Calculated properties

| formula | case | method | remark | nuclear quadrupole coupling constant C_Q of ¹⁷O [MHz] |
|---|---|---|---|---|
| amorphous InGaZnO4 (cooled at 270 K/ps) | O atom (bonded to 1 In, 1 Ga and 1 Zn; 3.27 Å from the defect) at an O vacancy holding two H (charge +2; as one H on metal and a hydroxyl; the missing O was bonded to 2 Ga and 1 Zn; nearest metals Ga at 1.8 Å, Zn at 1.9 Å, Ga at 2.4 Å, In at 2.8 Å and Zn at 3.6 Å) | LAK on r²SCAN geometries | such values missed their lab check; a learned potential made the glass; includes a lasting rearrangement of the glass | 4.10 |